Computed values

cubic cesium lead bromide; PBEsol; transverse speed of sound in a polycrystal: 1.351 km/s; elastic Debye temperature: 131.3 K